Calculated properties

PBEsol ΔSCF on r²SCAN+rVV10 geometries run on clean (111) facet of bixbyite-structured Y2O3, surface Y atom (bonded to 5 O, and to Cl of the adsorbate; 1.1 Å below the adsorbate-free surface's top heavy atom) beside reacted MoO2Cl2 (split into ClMoO2 (on O and Y) and Cl (on Y)), θ = 0.52 nm⁻² (remark: its lab check passed, but had no case like this; its calibration, in a metal, may not carry over; other products may be lower; less sure for a transition metal in a compound) finished: yttrium 3d5/2 ionisation energy referred to the adsorbate-free surface's vacuum level after calibration against a single measured line = 161.37 eV